{"compound": "Li₄CaN₂", "space_group": "No. 141", "system": "-2.4% equibiaxial strain in (001)", "method": "DFT (PBEsol)", "strain normal to the (001) plane [%]": 1.192}
{"compound": "Sn₄PtSe₁₀", "space_group": "No. 164", "system": "[112̄0] axis strained by +3%, remaining dimensions unchanged", "method": "r2SCAN+rVV10", "energy relative to the unstrained cell [meV/atom]": 7.926, "uniaxial stress, positive in tension [GPa]": 3.261}
{"compound": "In2AlPSb2", "space_group": "P3m1", "method": "PBE+D4", "elastic constant C44 [GPa]": 21.17}
{"compound": "GaAl5N4As2", "space_group": "P3m1", "system": "-1.5% biaxial strain in the (0001) plane", "method": "DFT (r2SCAN)", "density of states within about 0.4 eV of the Fermi level [states/eV per atom]": 0.119}